First-principles data

With r2SCAN+rVV10, we obtain for CaCrO4(100) (I41/amd)/Rb2SnCl6(111) (Fm-3m) an ideal work of separation of 0.41 J m⁻², a shortest interatomic distance across the interface of 2.79 Å and an interface dipole of 0.86 eV.
With r2SCAN+rVV10, we obtain for Fm-3m Mg2Si(110) on R-3m CaCN2(01-12) an ideal work of separation of 0.74 J m⁻², a shortest interatomic distance across the interface of 2.18 Å and an interface dipole of 1.43 eV.
With r2SCAN+rVV10, we obtain for BaNbO3(100) (Pm-3m)/PbZrO3(001) (Pbam) (remark: this method failed a lab check: work of separation) an ideal work of separation of 2.55 J m⁻².
Calculations on Fm-3m TbAs(100) on Pnma BaBr2(001) with r2SCAN+rVV10 (remark: this method failed a lab check: work of separation) yield an ideal work of separation of 0.55 J m⁻².